First-principles data

Formula & Symmetry & System & Theory & Work function Φ [eV] \\
\hline
B2 RhAl(110) surface & Pm-3m & 6.4 Å film & GGA-PBE & 4.75 \\